{"compound": "amorphous SiO2 with a surface OH concentration of 4.1 × 10¹⁴ cm⁻²", "system": "etch step (*O)2SiF2 + H(g) → (*O)SiHF2 + *O• (H• breaking the Si-O back bond, from the Si side; once the site has reacted with 1 HF), initial bonds (Å) of one Si at the site: F 1.57, F 1.58, O 1.60, O 1.61, bond broken: 1.61 Å, cell area: 1.45 nm²", "method": "HSE06-D3(BJ)//r2SCAN+rVV10", "remark": "this method missed its lab check on barriers; a lower path may exist; one patch of a glass that a learned potential made; one site of one small amorphous model; semilocal DFT tends to lower or remove radicals' barriers; the saddle may be that of another motion; the surface is metastable, as it has a lower form", "activation barrier relative to the adsorbed reactants [eV]": 2.55, "saddle-point energy relative to the separated-reactant asymptote [eV]": 2.52, "activation energy of the reverse reaction [eV]": 0.65, "overall activation energy (maximum energy increase from any state to any subsequent state) [eV]": 2.55}